Q: What does PET-OMAD-S (machine-learned potential) give for HfMoN2 (No. 187)?
A: The bulk modulus is 289 GPa.

Task: estimate the PET-OMat-S (machine-learned potential) result for WCo2Ni (No. 139).
Answer: bulk modulus 251 GPa

Q: What does PET-OMat-S (machine-learned potential) give for Zr6BSb2 (No. 189)?
A: The bulk modulus is 115 GPa.

Task: estimate the GGA-PBEsol result for Nb7Fe6 (No. 166).
Answer: bulk modulus 210 GPa

Task: estimate the r²SCAN result for Lu4Sc2IrO12 (No. 1).
Answer: bulk modulus 165 GPa

Task: estimate the PET-OMat-S (machine-learned potential) result for ScPt2Si2 (P4/nmm).
Answer: bulk modulus 157 GPa

Q: What does PET-OMAD-S (machine-learned potential) give for Ti4RuAlN2 (No. 187)?
A: The bulk modulus is 182 GPa.

Task: estimate the SevenNet-l3i5 (machine-learned potential) result for Co4In3Sn4Pb (Amm2).
Answer: bulk modulus 87 GPa

Task: estimate the MACE-MPA-0 (machine-learned potential) result for Rh4NiIn5 (No. 123).
Answer: bulk modulus 137 GPa

Task: estimate the GGA-PBEsol result for AgZnCdAlS4 (I-4).
Answer: bulk modulus 72 GPa

Q: What does r²SCAN give for NaLiPbGeCl6 (No. 146)?
A: The bulk modulus is 12 GPa.

Q: What does GGA-PBEsol give for V6AlFeN2 (Amm2)?
A: The bulk modulus is 226 GPa.

Task: estimate the r²SCAN result for MoIr5RhGa (Pmmm).
Answer: bulk modulus 318 GPa

Task: estimate the r²SCAN result for TiAuZnAl (No. 10).
Answer: bulk modulus 134 GPa

Q: What does r²SCAN give for HfCoNiIn (No. 216) (remark: doubtful)?
A: The bulk modulus is 154 GPa.

Task: estimate the r²SCAN result for La2Y2Zn3Ga (No. 160).
Answer: bulk modulus 57 GPa